Calculations on TiTaO4 (space group Pmn2_1) with PBE yield a net magnetic moment of 0.1 μB per atom.